DFT results

bare Ru(0001), bis(hexafluoroacetylacetonato)copper adsorbed on a full inhibitor layer of (dimethylamino)trimethylsilane (bound by SiMe3(NMe2) → SiC5H14N* + ½ H2; 1.9 per nm²), 1.57 nm² cell, gas at 10 Pa
functional: transition-state theory on r²SCAN+rVV10
remark: not checked against measurements; the adsorbed precursor is ionized, so this holds only at about one per cell; with estimated vibrations
log₁₀ of the equilibrium fractional surface coverage of the undissociated molecule at 250 °C, reactions excluded: -4.2

Si0.5Ge0.5(100)-(2×1), with one H on each dimer atom, reaction Si-H* + Hf(NEtMe)4 → Si-Hf(NEtMe)3* + HNEtMe (Hf(NEtMe)4 = tetrakis(ethylmethylamido)hafnium), 1.22 nm² cell
functional: ωB97M-V//r²SCAN+rVV10
remark: not checked against measurements; one random arrangement of the alloy
reaction energy to the adsorbed products, relative to the separated reactants: -0.73 eV
overall reaction energy, separated reactants to separated products: -0.23 eV
ΔE, separated reactants → separated products, annealed surface: -0.35 eV
desorption energy of the gaseous by-product: 0.50 eV

clean TiN(100), reaction Ru(EtCp)(NC4H4) → C11H12NRu* + H* (by C-H scission, on the surface's metal atoms; Ru(EtCp)(NC4H4) = (ethylcyclopentadienyl)(pyrrolyl)ruthenium) at a full inhibitor layer of aniline (bound by aniline → C6H6N* + ½ H2; 4.5 per nm²), less one molecule per cell,, supercell area 1.78 nm², p_gas = 10 Pa
functional: transition-state theory on rev-vdW-DF2//r²SCAN+rVV10
remark: not checked against measurements; assumes that the H is carried off; other bonds change too; with estimated vibrations
log10 of the net turnover frequency in s⁻¹ at 150 °C, neglecting competing reactions: -7.4
log10 of the net turnover frequency in s⁻¹ at 250 °C, neglecting competing reactions: -6.2
log10 of the net turnover frequency in s⁻¹ at 350 °C, neglecting competing reactions: -5.3

amorphous HfO₂ with 6.7×10¹⁴ OH/cm², reaction C4H7O2* + H2O → nPrCOOH + OH* at a full inhibitor layer of butanoic acid (bound by nPrCOOH + OH* → C4H7O2* + H2O; 5.0 per nm²), 1.19 nm² supercell
functional: ωB97M-V//r²SCAN+rVV10
remark: r2SCAN+rVV10 missed its lab check on layers' densities and losses; one patch of a glass that a learned potential made
overall reaction energy, separated reactants to separated products: 1.32 eV

Si(110), with one H on each top Si atom, RuO4 adsorbed, 1.25 nm² cell
functional: transition-state theory on optB88-vdW//r²SCAN+rVV10
remark: not checked against measurements; a lower, reacted state exists; an electron probably moves on adsorption
Arrhenius parameter Ea of molecular desorption at 250 °C: 0.30 eV
log10 of the first-order rate constant for molecular desorption in s⁻¹ at 150 °C: 11.3
log10 of the first-order rate constant for molecular desorption in s⁻¹ at 250 °C: 12.0
log10 of the first-order rate constant for molecular desorption in s⁻¹ at 350 °C: 12.4
log10 of the first-order rate constant for molecular desorption in s⁻¹ at 450 °C: 12.7

hydroxylated monoclinic ZrO2(-111), with 4.5 bridging OH per nm², MoCl5 adsorbed on a full inhibitor layer of butanal (bound by butanal + H* → C4H9O*; 3.0 per nm²), less one molecule per cell,, 1.33 nm² cell
functional: transition-state theory on HSE06-D3(BJ)//r²SCAN+rVV10
remark: not checked against measurements; with estimated vibrations
Arrhenius parameter Ea of molecular desorption at 400 °C: 1.73 eV
log10 of the first-order rate constant for molecular desorption in s⁻¹ at 250 °C: 1.1
log10 of the first-order rate constant for molecular desorption in s⁻¹ at 400 °C: 4.8
log10 of the first-order rate constant for molecular desorption in s⁻¹ at 550 °C: 7.1

bare Cu(111) surface, bis(cyclopentadienyl)dimethylhafnium adsorbed on a full inhibitor layer of acetic acid (bound by AcOH → C2H3O2* + ½ H2; 6.7 per nm²), less one molecule per cell,, 1.48 nm² supercell
functional: r²SCAN+rVV10
shortest H(molecule)–H(inhibitor) distance: 2.07 Å
precursor Hf height above the top non-hydrogen atom of the undisturbed layer: 3.2 Å
adsorbate net charge from Bader analysis: 0.01 e

amorphous SiO₂ with 4.1×10¹⁴ OH/cm², MoO2Cl2 adsorbed on a full inhibitor layer of octylphosphonic acid (bound by OctPO3H2 + OH* → PC8H18O3* + H2O; 4.1 per nm²), 1.45 nm² supercell
functional: transition-state theory on ωB97M-V//r²SCAN+rVV10
remark: not checked against measurements; one patch of a glass that a learned potential made; the slab has a lower form; with estimated vibrations
log10 of the first-order rate constant for molecular desorption in s⁻¹ at 250 °C: 12.4

bare W(110) surface, MoF6 adsorbed on a full inhibitor layer of aniline (bound by aniline → C6H6N* + ½ H2; 2.7 per nm²), less one molecule per cell,, 1.48 nm² supercell
functional: transition-state theory on optB88-vdW//r²SCAN+rVV10
remark: not checked against measurements; with estimated vibrations
Arrhenius parameter Ea of molecular desorption at 400 °C: 4.16 eV
log10 of the first-order rate constant for molecular desorption in s⁻¹ at 250 °C: -23.5
log10 of the first-order rate constant for molecular desorption in s⁻¹ at 400 °C: -14.6
log10 of the first-order rate constant for molecular desorption in s⁻¹ at 550 °C: -8.9

bare Rh(111) surface, reaction [C6H6N]* + HfCl4 → Cl* + [C6H6N]HfCl3 at a full inhibitor layer of aniline (bound by aniline → C6H6N* + ½ H2; 3.0 per nm²), supercell area 0.99 nm², p_gas = 10 Pa
functional: transition-state theory on r²SCAN+rVV10
remark: not checked against measurements; r2SCAN+rVV10's magnetism here may be an artefact; the separated products may be too high; with estimated vibrations
Arrhenius activation energy for desorption of the gaseous product at 250 °C: 1.70 eV
log10(A_des / s⁻¹) for the gaseous product at 250 °C: 18.9
log10 of the rate coefficient for desorption of the gaseous product in s⁻¹ at 250 °C: 2.6

amorphous Al2O3 with 7.2 OH per nm², carrying the product of O-H* + CoCp(CO)2 → O-Co(CO)2* + CpH, reaction Co(CO)2* + H2 → Co(CO)(H2)* + CO (with the co-reactant's H-H bond parted), 1.11 nm² cell, gas at 10 Pa
functional: transition-state theory on r²SCAN+rVV10
remark: not checked against measurements; a higher saddle may lie on the way; one patch of a glass that a learned potential made; the products lie above the transition state; the saddle covers only an earlier part of the step; the slab has a lower form
log10 of the prefactor of the reaction from the adsorbed state in s⁻¹ at 250 °C: 10.8

a-MoO₃ surface (4.1 OH nm⁻²) representing the native oxide of molybdenum, reaction [C2H5O]* + MoO2Cl2 → Cl* + [C2H5O]MoO2Cl at a full inhibitor layer of ethanol (bound by EtOH + OH* → C2H5O* + H2O; 3.4 per nm²), less one molecule per cell,, supercell area 1.46 nm², p_gas = 10 Pa
functional: transition-state theory on ωB97M-V//r²SCAN+rVV10
remark: not checked against measurements; in the adsorbed product the ligand only bridges to the surface; one patch of a glass that a learned potential made; with estimated vibrations
Arrhenius activation energy for desorption of the gaseous product at 400 °C: 1.03 eV
log10 of the rate coefficient for desorption of the gaseous product in s⁻¹ at 400 °C: 11.6

amorphous TiO₂ with 4.1×10¹⁴ OH/cm², reaction O-H* + Si(nPr)(OMe)3 → O-Si(nPr)(OMe)2* + MeOH (Si(nPr)(OMe)3 = trimethoxy(propyl)silane), supercell area 1.46 nm², p_gas = 10 Pa
functional: transition-state theory on ωB97M-V//r²SCAN+rVV10
remark: r2SCAN+rVV10 missed its lab check on sticking probabilities; one patch of a glass that a learned potential made; the saddle covers only part of the step; the saddle may be that of another motion
log10 of the rate constant from the adsorbed state in s⁻¹ at 250 °C: 7.0
log10 of the probability of reaction per gas-surface collision at 250 °C: -0.8

bare Mo(110) surface, full inhibitor layer of pinacolborane (bound by HBpin → BC6H12O2* + ½ H2), 1.54 nm² supercell, coverage of 2.6 molecules/nm²
functional: r²SCAN+rVV10
Bader charge of the largest adsorbed moiety of a molecule, averaged over the molecules: -0.60 e

clean C54-TiSi₂(001) surface, dimethylbis(methylcyclopentadienyl)hafnium adsorbed, 1.57 nm² supercell
functional: r²SCAN+rVV10
remark: includes a rearrangement of the surface; the slab has a lower form
shortest adsorbate–surface C–Ti distance (C of the adsorbate, Ti of the surface): 2.49 Å
adsorbate net charge from Bader analysis: -0.06 e

non-crystalline MoO₃ bearing 4.1 surface OH per nm² as a stand-in for the native oxide of Mo metal in comparison with non-crystalline SiO₂ bearing 4.1 surface OH per nm², initial uptake of Mo(C6H6)2 with no inhibitor, gas-phase precursor at a pressure of 10 Pa
functional: transition-state theory on rev-vdW-DF2//r²SCAN+rVV10 (no better than guessing on published processes)
remark: this method missed its lab check on sticking probabilities; first steps on ideal surfaces, not a film's selectivity; one patch of a glass that a learned potential made; the limits are for a further step that takes 1 s or no time; the slab has a lower form; this approach missed its lab check on selectivity; uptake on SiO2 may be too low; uptake on oxidised Mo may be too high
lower-bound log₁₀ uptake-rate ratio, oxidised Mo/SiO₂, at 150 °C: 4.5
lower-bound log₁₀ uptake-rate ratio, oxidised Mo/SiO₂, at 250 °C: 4.5
lower-bound log₁₀ uptake-rate ratio, oxidised Mo/SiO₂, at 350 °C: 4.4
upper limit of log10 of the uptake rate on oxidised Mo over that on SiO₂ at 150 °C: 7.9
upper limit of log10 of the uptake rate on oxidised Mo over that on SiO₂ at 250 °C: 9.8
upper limit of log10 of the uptake rate on oxidised Mo over that on SiO₂ at 350 °C: 11.1